- AlScGe2O7 (C2): PBEsol energy of formation -2.44 eV per atom
- Cu2ZnSiS2Te2 (C2), (001) biaxial strain, ε = -0.75%: r²SCAN energy relative to the unstrained cell 0.844 meV/atom, mean in-plane stress, positive in tension -0.832 GPa
- vanadium ditelluride (VTe2) (P-3m1), +2.4% [1-100]/[0001] shear strain: mBEEF (remark: doubtful: the cells may be in different spin or electronic states, so their differences needn't come from the stated change) net moment 0.43 μB per atom
- CaZrCl6 (Fm-3m): PET-MAD-S 1.6 (machine-learned potential) longitudinal speed of sound in a polycrystal 4.397 km/s, transverse speed of sound in a polycrystal 1.957 km/s, elastic Debye temperature 200.4 K
- BaAg2Cl8 (I422): r²SCAN elastic constant C11 23.65 GPa, elastic constant C12 13.47 GPa, elastic constant C13 11.49 GPa, elastic constant C33 25.29 GPa, elastic constant C44 0.28 GPa
- tetragonal lead titanate (P4mm), under biaxial strain of +3% in the (100) plane, other dimensions fixed: r²SCAN calculated band gap 2.25 eV
- In2Ti2O7 (C2/m), -3% biaxial strain in the (001) plane, other dimensions held: HSE06 calculated band gap 5.07 eV
- In2AsAlSb4 (Pm): LDA lowest optical phonon at the zone centre (negative if imaginary) 28.69 cm⁻¹
- CuPt-ordered Ga2AsSb (R3m), +1.5% biaxial strain in the (0001) plane: r²SCAN lattice constant a 4.240 Å, lattice constant c 20.35 Å, density 5.284 g/cm³, mean distance to the nearest neighbour 2.523 Å, shortest distance from As to its first shell of neighbours 2.457 Å, longest distance from As to its first shell of neighbours 2.559 Å
- In4Al2AsPSb4 (C2): LAK mean electron mass 0.08 electron masses
- half-Heusler LiAlSn (F-43m): r²SCAN mean electron mass 0.28 electron masses
- zinc cyanamide (ZnCN2) (R-3m): rVV10 bulk modulus 112 GPa
- CoNiZn2 (P4/mmm): PBEsol elastic constant C13 163.4 GPa, elastic constant C33 215.3 GPa, elastic constant C44 135.9 GPa, Drude plasma energy (mean over directions) 4.326 eV, Drude plasma energy (in the basal plane) 4.484 eV, Drude plasma energy (along c) 3.992 eV
- GaAlNP (R3m), under biaxial strain of +1% in the (0001) plane, other dimensions fixed: HSE06 calculated band gap 0.00 eV
- lutetium niobate (LuNbO4) (P2/c): optB86b-vdW calculated smallest direct gap 3.578 eV
- TaMn4Ru (F-43m): r²SCAN lattice constant a 6.630 Å, density 11.44 g/cm³, mean distance to the nearest neighbour 2.463 Å, shortest distance from Mn to its first shell of neighbours 2.321 Å, longest distance from Mn to its first shell of neighbours 2.367 Å
- B4P3N (Imm2), +2% biaxial strain in the (010) plane: r2SCAN+rVV10 calculated smallest direct gap 0.881 eV
- CuAl3N2S2 (P-4m2): HISS calculated smallest direct gap 2.692 eV
- La2AlCd (P4/mmm): HSE06 calculated band gap 0.00 eV
- SrCaAgSb (F-43m): r²SCAN energy of formation -0.77 eV per atom
- Ge3Si (Pmma), +3% biaxial strain in the (010) plane, other dimensions held: PET-MAD-S 1.6 (machine-learned potential) energy relative to the unstrained cell 20.04 meV/atom, mean in-plane stress, positive in tension 4.503 GPa
- K2CaPbBr6 (R3): LC-ωPBE+SOC (remark: without LO-TO splitting) top optical phonon 181 cm⁻¹
- Ba3HfTi2O9 (P-3m1): vdW-DF3-opt2 calculated band gap 2.27 eV
- Au2Pb2BiSb (P-4m2): r²SCAN density 11.24 g/cm³, mean distance to the nearest neighbour 2.996 Å, mean distance from Sb to its 4 nearest neighbours 2.964 Å, mean distance from Bi to its 4 nearest neighbours 3.060 Å
- Ba2LaTaO6 (R-3), uniaxial strain ∥ [1-100]: +2.4%: r²SCAN (remark: without LO-TO splitting) top optical phonon 775 cm⁻¹
- W2Sn2Te5Se3 (Pm): PBEsol calculated band gap 0.00 eV
- CsPbInCl6 (P312): MS1 mean electron mass 1.35 electron masses
- Sc3AgAl3Ge2 (P-62m): PBEsol energy of formation -0.62 eV per atom
- CaMg5Se6 (C2/m), (100) biaxial strain, ε = +1%: SevenNet-l3i5+D3(BJ) (machine-learned potential) volume 21.1 Å³ per atom
- SnSTe (P63mc): LDA density of states within about 0.2 eV of the Fermi level 0.345 states/eV per atom
- SrYAl2 (Amm2): HSE06 (remark: doubtful: it relaxed to a cell whose proportions differ from the given one's by over 8%) energy of formation -0.27 eV per atom
- PdZn2 (P-3m1): PET-OMat-S (machine-learned potential) (remark: without LO-TO splitting) top optical phonon 186 cm⁻¹